{"formula": "C4Si2Ti5W", "sg": "P3m1", "case": "silicon-site germanium (next to 6 Ti), 1 in 8", "xc": "DFT (r2SCAN)", "DOS within ~0.4 eV of E_F [states/eV per atom]": 0.292}
{"formula": "At4CdSn", "sg": "P2_1/m", "xc": "DFT-LDA", "E_f [eV/atom]": -0.6}
{"formula": "Ba2O9V3", "sg": "P2_1", "xc": "DFT (r2SCAN)", "remark": "doubtful: differences from other cells or methods may come from unequal k-meshes, smearings or other settings", "maximum spin magnetic moment on a single atom [μB]": 0.769}
{"formula": "IrPtSi", "sg": "F-43m", "case": "neutral platinum monovacancy, 48-atom cell", "xc": "HISS", "DOS within ~0.4 eV of E_F [states/eV per atom]": 0.255}
{"formula": "WRu2Si", "sg": "P4/mmm", "case": "(110) surface, 6.0 Å film", "xc": "DFT (r2SCAN)", "electron work function [eV]": 4.8}
{"formula": "kesterite-type Cu2GeTe4Zn", "case": "copper-site gallium (site 1 of 2), 1 in 10", "xc": "r²SCAN+SOC", "remark": "doubtful: it includes the strain energy of another functional's geometry", "substitutional energy [eV]": 0.6}
{"formula": "Cd3LaMg2", "sg": "Amm2", "xc": "SCAN", "remark": "doubtful: it includes the strain energy of another functional's geometry", "mixing enthalpy with respect to I4/mmm MgLa2 and I4/mmm MgCd2 [meV per atom]": -123.6}
{"formula": "Ca3N8Ta3Zr", "sg": "R-3m", "case": "neutral calcium monovacancy, 30-atom cell", "xc": "DFT (PBEsol)", "DOS within ~0.4 eV of E_F [states/eV per atom]": 0.050}
{"formula": "In4MgSr5", "case": "(110)-oriented film, about 9 Å thick", "xc": "DFT (PBEsol)", "DOS within ~0.2 eV of E_F [states/eV per atom]": 0.894}
{"formula": "Ga6InN3PSb3", "sg": "Cm", "xc": "hybrid DFT (HSE06)", "theoretical E_g [eV]": 0.0}
{"formula": "CaINSr", "sg": "R3m", "case": "neutral calcium self-interstitial, 28-atom cell", "xc": "DFT (r2SCAN)", "net spin magnetic moment per cell [μB]": 2, "maximum spin magnetic moment on a single atom [μB]": 0.171}
{"formula": "AgCu2", "sg": "Fd-3m", "case": "neutral antisite copper on the silver sublattice, 48-atom cell", "xc": "DFT-LDA", "DOS within ~0.4 eV of E_F [states/eV per atom]": 0.293}
{"formula": "Cd8S2Se5Te", "sg": "Cm", "case": "neutral Se vacancy (site 2 of 5), 32-atom cell", "xc": "HISS", "theoretical widest DOS gap near the Fermi level E_F [eV]": 1.788, "theoretical HOMO-LUMO energy gap ΔE_HL [eV]": 1.788}
{"formula": "GaInSSe", "sg": "Ima2", "xc": "DFT (PBEsol)", "remark": "doubtful: the cell and its end members may not have kept one structure", "mixing enthalpy with respect to I4/mcm InGaSe2 and I4/mcm InGaS2 [meV per atom]": 3.472}
{"formula": "AlIr2SbTa2", "sg": "I-42d", "case": "(110) surface, 8.6 Å film", "xc": "DFT (PBEsol)", "surface energy γ [J/m2]": 2.4}
{"formula": "Ga2S5", "sg": "C2/m", "xc": "rev-vdW-DF2", "conduction-band effective mass [m_e]": 0.30}
{"formula": "GaGeMn", "sg": "P4/nmm", "case": "germanium-site nickel, 1 in 8", "xc": "DFT (PBEsol)", "a-axis lattice constant [Å]": 3.834, "unit-cell parameter c [Å]": 5.827, "average bond length at the dopant site (9 nearest neighbors) [Å]": 2.486, "per-atom volume change ΔV/V_0 [%]": -1.008}
{"formula": "Au4Pd2Sr", "sg": "I4/mmm", "case": "neutral palladium monovacancy, 28-atom cell", "xc": "vdW-DF3-opt1", "DOS within ~0.4 eV of E_F [states/eV per atom]": 0.350}
{"formula": "Ga8Ru3Y3", "sg": "C2/m", "case": "ruthenium-site platinum (4-fold site), 1 in 6", "xc": "DFT (PBEsol)", "substitutional energy [eV]": -1.4}
{"formula": "chalcopyrite CuGaSe2", "case": "selenium-site bismuth, 1 in 16", "xc": "hybrid DFT (HSE06)", "theoretical widest DOS gap near the Fermi level E_F [eV]": 0.603, "theoretical HOMO-LUMO energy gap ΔE_HL [eV]": 0.000, "experiment": "undoped CuGaSe2 (chalcopyrite, I-42d): band gap 1.7 eV (298 K)"}
{"formula": "IPdTe", "sg": "P4_2/mmc", "case": "palladium-site cobalt, 1 in 8", "xc": "OFR2", "DOS within ~0.4 eV of E_F [states/eV per atom]": 0.299}
{"formula": "MoTa", "sg": "P4mm", "case": "neutral molybdenum monovacancy (next to 9 Mo and 5 Ta), 24-atom cell, Ta-rich", "xc": "PET-MAD-S 1.6 (machine-learned potential)", "formation energy E_f [eV]": 3.2}
{"formula": "1T-PtSe2", "sg": "P-3m1", "case": "sheet, 4 layers", "xc": "rev-vdW-DF2", "remark": "doubtful", "cleavage energy [J/m2]": 0.5}
{"formula": "FeGaIr", "sg": "P-62m", "xc": "r²SCAN+rVV10", "DOS within ~0.4 eV of E_F [states/eV per atom]": 0.431, "spin polarization near the Fermi level [%]": -25.59, "maximum spin magnetic moment on a single atom [μB]": 3.233}